Calculated properties

Crystal & Space group & Case & Method & Result & observed \\
\hline
magnesium germanium phosphide & Pna2$_1$, orthorhombic & - & r²SCAN & density ρ 2.98 g cm⁻³; signed distance to the hull of all other phases (positive above) 6 meV atom⁻¹; E$_{coh}$ 3.49 eV per atom & MgGeP2 (sphalerite, F-43m): density 2.92 g/cm³ (298 K, X-ray) \\
Zn$_3$W$_3$O$_8$ & R3m, rhombohedral & - & the study of doping limits (r2SCAN, against HSE06's band edges) & p-type doping limit above the VBM -1.89 eV; n-type Fermi-level pinning position below the conduction band edge 1.05 eV & - \\
GaSiS & R-3m & - & optB86b-vdW & mean atomic volume 21.6 Å³ per atom & - \\
La$_6$Y$_{13}$Pt$_{45}$ & R3m, rhombohedral & H at an interstitial site (H$_\text{i}$) & r²SCAN & E$_b$ of one added H atom 1.19 eV; partial atomic volume of a single added H atom -1.2 Å³; change in total magnetic moment of the cell on adding one H atom 0.00 μ_B & - \\